1. ordered WS1.5Se0.5 (space group Cm), 2D form, number of layers: 1: PBE+D3(BJ) calculated bandgap 1.82 eV
2. CoNi3Ge2Si2 (space group Pm), gallium replacing germanium (GaGe) (6-fold site), 25% Ga doping: PBE density of states within about 0.4 eV of the Fermi energy 0.314 states/eV per atom
3. NiFe(100) (space group C2), 4.0 Å thin film: PBEsol net spin moment 1.75 μ_B/atom
4. InGaAl4P4As2 (space group C2): GFN1-xTB (tight binding) B0 68 GPa